* InGeO$_{3}$ (#162): DFT-LDA average volume per atom 14.2 Å³ per atom
* Cs$_{2}$Cu$_{2}$Cl$_{2}$IBr (#38): r2SCAN meta-GGA lowest zone-center optical phonon frequency (negative if imaginary) 37.08 cm⁻¹
* Pb2SnSiAs4 (I-4), on the lattice of Cd2SnSiAs4: r2SCAN meta-GGA calculated energy band gap 0.00 eV
* Sc$_{8}$Zr$_{2}$ZnHg (#139): vdW-DF-cx (remark: doubtful: it includes the strain energy of another functional's geometry) heat of formation -0.11 eV per atom
* Ti3Mo3Sb2 (R32): DFT (PBEsol) (remark: without LO-TO splitting) highest Γ-point phonon frequency 275 cm⁻¹
* ErCoAg (Imma): HSE12 (remark: doubtful) average volume per atom 19.9 Å³ per atom
* scandium tantalate (ScTaO$_{4}$) (#12): HSE06+BSE exciton binding energy (lowest direct state) 0.672 eV, first bright exciton energy E$_{X}$ 5.156 eV, BSE refractive index at 589 nm 2.102
* ZrAgAl (P-6m2): r²SCAN-L average volume per atom 18.7 Å³ per atom